DFT results

| formula | symmetry | case | method | remark | result |
|---|---|---|---|---|---|
| BaSrRhH$_5$ | Imm2 | under uniaxial strain of -1.2% in the [100] direction | hybrid DFT (HSE06) | - | direction-averaged hole mass m$_h$ (harmonic mean) 1.982 mₑ; strain energy per atom 0.449 meV atom⁻¹; uniaxial stress (tension positive) -0.646 GPa |
| Mg$_2$CdZn$_2$Se$_5$ | I$\bar{4}$m2 | under uniaxial strain of +1.2% in the [100] direction | DFT (PBEsol) | - | direction-averaged hole mass m$_h$ (harmonic mean) 0.338 mₑ; strain energy per atom 0.562 meV atom⁻¹; uniaxial stress (tension positive) 0.654 GPa |
| wolframite-type MgWO4 | P2/c | +0.5% biaxial strain in the (001) plane | DFT (LDA) | doubtful | direction-averaged hole mass m$_h$ (harmonic mean) 3.747 mₑ |
| GdAgS$_2$ | I4$_1$md | - | hybrid DFT (HSE06) | - | direction-averaged hole mass m$_h$ (harmonic mean) 0.508 mₑ; maximum atom-resolved spin moment 6.965 μ_B |
| Ga$_2$F$_3$ | C2/m | at p = 4 GPa | GLLB-SC | doubtful | direction-averaged hole mass m$_h$ (harmonic mean) 1.522 mₑ |
| NaAuTeSe$_2$ | C2/c | - | PBEsol+D3 | doubtful: it relaxed to a cell whose proportions differ from the given one's by over 8% | direction-averaged hole mass m$_h$ (harmonic mean) 1.105 mₑ |
| arsenic trisulfide | P$\bar{1}$ | (001) plane strained biaxially by -1% | rev-vdW-DF2 | - | direction-averaged hole mass m$_h$ (harmonic mean) 1.260 mₑ; strain energy per atom 0.979 meV atom⁻¹; average in-plane stress (tensile positive) -0.593 GPa |
| Na$_2$CdPbO$_4$ | P2/m | - | DFT (r2SCAN) | doubtful | direction-averaged hole mass m$_h$ (harmonic mean) 1.744 mₑ |
| Sr2SnS3 | C2/c | - | GLLB-SC | doubtful | direction-averaged hole mass m$_h$ (harmonic mean) 0.578 mₑ |
| monoclinic AgCNS | - | under uniaxial strain of -3% in the [100] direction | DFT (PBEsol) | doubtful: it relaxed to a cell whose proportions differ from the given one's by over 8% | direction-averaged hole mass m$_h$ (harmonic mean) 1.055 mₑ; strain energy per atom 0.363 meV atom⁻¹; uniaxial stress (tension positive) -0.174 GPa |
| Ti$_3$S$_5$Te | P31m | at the lattice parameters of Hf$_3$S$_5$Te | rev-vdW-DF2 | doubtful: the gap is so narrow that the bands may be inverted | direction-averaged hole mass m$_h$ (harmonic mean) 0.727 mₑ |
| AsNO | I2$_1$2$_1$2$_1$ | - | DFT (LDA) | - | direction-averaged hole mass m$_h$ (harmonic mean) 1.925 mₑ; G$_{Hill}$ 26.01 GPa; Hill Young's modulus E$_H$ 65.11 GPa; Poisson's ratio (Voigt–Reuss–Hill average) 0.252; longitudinal acoustic velocity (polycrystalline average) 4.390 km s⁻¹ |